Simulation summary

When La<sub>3</sub>Ag<sub>4</sub>Ga<sub>4</sub> (No. 71) is calculated with DFT (r2SCAN), the average volume per atom is 22.9 Å³/atom.

When Ba3Pd4Ag2 (C2/m) is calculated with DFT (r2SCAN), the average volume per atom is 25.9 Å³/atom.